According to PBE-D4, Zn(aminopyrazine)(pyrazine)SiF6 has a pore-limiting diameter of 3.11 Å and a binding energy of xenon of 34.6 kJ/mol.

At the PBE-D4 level, the +0.6% strained MOF Ni(pyz)2ZrF6 shows a pore-limiting diameter of 3.02 Å, a CO2 binding energy (BE) of 60.7 kJ/mol, a C2H2 binding energy (BE) of 59.9 kJ/mol and a binding energy of xenon of 37.0 kJ/mol.

According to the DFT code (rVV10), the −1% strained MOF Zn(pyz)2SiF6 has a pore-limiting diameter of 3.44 Å, a CO2 binding energy (BE) of 57.1 kJ/mol, a C2H2 binding energy (BE) of 61.2 kJ/mol and a binding energy of xenon of 46.2 kJ/mol.

At the DFT code (rVV10) level, Mg(fluoropyrazine)(triazine)ZrF6 at −1% strain shows a pore-limiting diameter of 3.04 Å, a CO2 binding energy (BE) of 66.6 kJ/mol, a C2H2 binding energy (BE) of 70.2 kJ/mol and a binding energy of xenon of 50.6 kJ/mol.